First-principles data

crystal; symmetry; theory; G-modulus [GPa]; elastic modulus [GPa]
trigonal Al3AsS3; P3m1; r²SCAN+rVV10; 29; 74
tetragonal Fe3NiAl4; P4/mmm; r2SCAN; 96; 230
monoclinic SrB4O7 (strontium tetraborate); C2; r2SCAN; 131; 313
monoclinic CsAgTe; C2/m; r²SCAN+rVV10; 8; 22
monoclinic La3ThO6I; C2/m; r2SCAN; 28; 73
rhombohedral Cs2LaSb4O12Cl; R-3; r²SCAN+rVV10; 25; 62
orthorhombic CsCuZrSe3; Cmcm; r2SCAN; 24; 59
LaAgPd5ThS8; Pmm2; PBEsol; 30; 84
tetragonal NaBa3CaSiS4; I-4; r2SCAN; 23; 57
rhombohedral NaNiAsO4; R-3; r²SCAN+U; 38; 98
tetragonal Li31Cu(CN2)16; I-42m; r2SCAN; 16; 43
trigonal Cd4Ta2O9; P-3c1; r2SCAN; 45; 122
rhombohedral Sb2S3 (antimony trisulfide); R-3m; r²SCAN+D4; 21; 52
rhombohedral Ca3Sc8Ga3S16; R-3m; r²SCAN+rVV10; 39; 93
monoclinic LiAgSiTe3; Cc; r²SCAN+rVV10; 11; 30
tetragonal ordered Ba0.5Sr1.5FeTiO6; P4/mmm; r²SCAN+U; 109; 270
monoclinic KZr6C4Te4; P2/m; r²SCAN+rVV10; 34; 88
rhombohedral NaDyS2; R-3m; r²SCAN+rVV10; 36; 88
tetragonal NiCu2Ag3Al2; P4/nmm; r2SCAN; 45; 121
hexagonal Sr3AgAsTe2; P63/mmc; r²SCAN+rVV10; 28; 69
Hf9N10H2; P-1; r2SCAN; 146; 364
Ni5Nb3O12; R3; r²SCAN+U; 77; 204
trigonal ordered Ca4Mg0.5Cd1.5As2Te3; P3m1; r²SCAN+rVV10; 31; 76
CdZnIn4Se4S4; Pm; r²SCAN+rVV10; 18; 48
orthorhombic BaRuO3 (barium ruthenate); Pna21; r²SCAN+U; 31; 82
orthorhombic Zn15PdTe15; Pmn21; r2SCAN; 24; 62
cubic Ru2ZrPb; Fm-3m; r2SCAN; 97; 249
hexagonal CsW9N12; P-62m; r2SCAN; 64; 165
triclinic Na4MoO5; P-1; r2SCAN; 38; 92
delafossite copper gallium oxide; R-3m; r²SCAN+rVV10; 66; 178
trigonal MoTeO6; P321; r²SCAN+U; 83; 193
tetragonal ordered Ba0.5Ca1.5La3Sc2Mg3Ge5H3; P4mm; r2SCAN; 43; 103